Q: What does PBEsol give for a free-standing (11-20) slab, 1.84 nm thick, of Co (P6_3/mmc) (15-layer slab) (remark: a lower magnetic state may have been missed)?
A: The largest local magnetic moment on any atom is 1.87 Bohr magnetons, the lowest site magnetic moment (largest moment taken as positive) is 1.57 Bohr magnetons and the net total of the atom-resolved magnetic moments (30-atom cell) is 48.70 Bohr magnetons.

Q: What does PBEsol on rescaled r2SCAN geometries give for an unsupported nanowire of diameter 1.08 nm with its axis along [2-1-10], made of Ta2N (P-3m1) (wire stoichiometry Ta14N7, 21 atoms in the 1D unit cell)?
A: The largest local magnetic moment on any atom is 0.30 Bohr magnetons, the lowest site magnetic moment (largest moment taken as positive) is -0.19 Bohr magnetons and the net total of the atom-resolved magnetic moments (21-atom cell) is 0.28 Bohr magnetons.

Task: estimate the r²SCAN result for a free-standing 1.75 nm thick (100) film of CoSi (P213) (32 atomic layers, both faces Co/Si-terminated and cut 0.87 Å above the next Co/Si layer, with 5.2 O atoms/nm² adsorbed in an ordered layer on the top face) (remark: magnetic here, unlike the bulk, perhaps spuriously).
Answer: largest local magnetic moment on any atom 0.95 Bohr magnetons, lowest site magnetic moment (largest moment taken as positive) -0.16 Bohr magnetons and net total of the atom-resolved magnetic moments (33-atom cell) 3.45 Bohr magnetons

Q: What does r²SCAN give for cleavage on the (100) plane of ZnTe (F-43m) (cut between atomic planes 1.53 Å apart, with Zn outermost on one side and Te on the other)?
A: The largest site magnetic moment with the two halves pulled rigidly apart by 1.9 Å is 0.18 Bohr magnetons, the largest site magnetic moment with the two halves pulled rigidly apart by 2.6 Å is 0.20 Bohr magnetons and the largest site magnetic moment with the two halves pulled rigidly apart by 3.6 Å is 0.22 Bohr magnetons.